Calculated properties

DFT-r2SCAN run on Ag substituting for Al at the Σ5 (310)[001] symmetric tilt grain boundary in θ-CuAl2, most stable site, one solute atom per 0.91 nm² finished: shortest Ag-Al distance from the solute = 2.65 Å, shortest Ag-Cu distance from the solute = 2.95 Å, Bader charge of the Ag solute = -0.71 e, Voronoi volume of the Ag solute = 17.4 Å³